Crystal; Theory; Bulk modulus [GPa]
hexagonal yttrium oxysulphide; r2SCAN+rVV10; 130